Calculated properties

an additional Bi atom in organosilicate glass (SiCOH) with a 25% fraction of CH2 bridging groups (mean over cells' lowest sites) was studied in PBEsol on r²SCAN geometries (remark: not checked against measurements; the glass is a bond-switching model), where its (+2/+1) CTL above the VBM equals 0.40 eV, its (+1/0) CTL above the VBM equals 2.10 eV and its (0/-1) CTL above the VBM equals 3.54 eV.
the gas-phase reaction GeH3(SiH3) → GeH3 + SiH3 was studied in a collision-limit estimate on ωB97M(2)//PBE0-D3(BJ) (remark: not checked against measurements), where its upper limit of log10 k∞ (k∞ in s⁻¹) at 200 °C equals -16.0, its upper limit of log10 k∞ (k∞ in s⁻¹) at 300 °C equals -10.1 and its upper limit of log10 k∞ (k∞ in s⁻¹) at 400 °C equals -6.0.
Interstitial H in wurtzite GaN (P63mc) (charge 0, spin 1/2, about C3v symmetry, nucleus: Ga with 4 N at 1.95 Å, 3.97 Å from the atom with the most spin, mean of 3 alike) was studied in r²SCAN on HSE06 geometries (remark: this charge is never the stable one), where its e²qQ/h for ⁶⁹Ga equals 1.75 MHz and its Voronoi atomic spin population ρ equals 0.002 electrons.
Within transition-state theory on HSE06-D3(BJ)//r²SCAN+rVV10, the reaction Mo(CO)6 → Mo(CO)5* + CO at a full inhibitor layer of (dimethylamino)trimethylsilane (bound by SiMe3(NMe2) + H* → SiC3H9* + C2H7N; 2.8 per nm²), less one molecule per cell, on amorphous SiO2 surface with an OH density of 4.1 nm⁻² (1.45 nm² cell, gas at 10 Pa) (remark: not checked against measurements; one patch of a glass that a learned potential made; the slab has a lower form; with estimated vibrations) is found to have an Arrhenius E_a of the reaction from the adsorbed state at 250 °C of 1.42 eV, a log10 of the surface reaction rate constant relative to the adsorbed state, k in s⁻¹, T = 250 °C of -0.9, a log10 k_r (reverse reaction, k_r in s⁻¹) at 250 °C of 9.7, an Arrhenius activation energy for product desorption into the gas phase at 250 °C of 0.10 eV, a log10[k_des(product) (s⁻¹)] at 250 °C of 12.6 and a log10 γ (γ = reaction probability per collision) at 250 °C of -11.8.